Calculated properties

CuAgIn2Se4 in I-4 by GGA-PBEsol => energy of mixing ΔE_mix (reference states: CuInSe2 and AgInSe2, both in space group I-42d) 3.017 meV atom⁻¹